| Compound | Symmetry | Method | Magnetic moment per atom [Bohr magnetons per atom] |
|---|---|---|---|
| EuMgCdTl intermetallic | F4̄3m, no. 216 | r2SCAN meta-GGA | 0.00 |
| Li₂UI₆ (lithium uranium iodide) | P3̄1c, no. 163 | r2SCAN+rVV10 | 0.00 |
| Ag₂GeF₇ | C2/c, no. 15 | r2SCAN meta-GGA | 0.00 |
| Mg₂ZnNpO₆ (magnesium zinc neptunium oxide) | R3, no. 146 | r2SCAN meta-GGA | 0.10 |
| Y₂CoSn₂ intermetallic | C2/m, no. 12 | r2SCAN meta-GGA | 0.00 |
| LaSc₄Zn₅ intermetallic | P4/mmm, no. 123 | r2SCAN meta-GGA | 0.00 |
| ZnMnP₂O₇ | P1̄, no. 2 | r2SCAN+U | 0.00 |
| CoAl₂S₄ (cobalt aluminum sulfide) | Fd3̄m, no. 227 | r2SCAN meta-GGA | 0.00 |